Calculated properties

compound & case & theory & remark & additional specific resistance due to the solute [fΩ m²] & area-specific resistance [fΩ m²] & average electron reflection coefficient [%] & conductance per area from the Landauer formula [×10¹⁵ S/m²] \\
\hline
nitrogen at a Σ13 (510)[001] symmetrical tilt grain boundary in body-centered cubic tungsten & interstitial, 1.3 solute atoms per nm² & r2SCAN + Landauer transport & this method missed its lab check on pure metals' clean boundaries; may not be converged & 0.162 & 0.951 & 45.6 & 0.4792 \\